Computed values

1. Li5 Ni5 O12 Sn2 [C2, monoclinic]: r²SCAN+U average volume per atom 9.3 Å³/atom
2. Fe13 Ge2(20-1) [C2/m, monoclinic]: r2SCAN work function Φ 4.33 eV
3. ziesite (Cu<sub>2</sub>V<sub>2</sub>O<sub>7</sub>), temperature: 300: HSE06 (remark: without scattering by spins) κ<sub>L</sub> along the highest-κ<sub>L</sub> direction (BTE, HSE06, 300 K) 2.80 W/(m·K), mean phonon thermal conductivity κ<sub>ph</sub> at room temperature for isotopically pure material (Boltzmann transport, HSE06) 2.05 W/(m·K), lattice thermal conductivity along the a axis at room temperature from the Boltzmann transport equation with HSE06 1.49 W/(m·K), lattice thermal conductivity along the b axis at room temperature from the Boltzmann transport equation with HSE06 2.27 W/(m·K), κ<sub>L</sub> along c at room temperature (HSE06, phonon BTE) 2.76 W/(m·K)
4. PdAuTe4 [P-3m1], start: r²SCAN: G₀W₀@r²SCAN excited-electron lifetime at 2 eV from one-shot GW 3.8 fs, inelastic mean free path of electrons at 2 eV from one-shot GW 2.2 nm, G0W0 hole lifetime at 2 eV 7.5 fs, inelastic scattering length of holes at 2 eV in the G0W0 approximation 5.0 nm, inelastic mean free path of electrons at 5 eV from one-shot GW 2.0 nm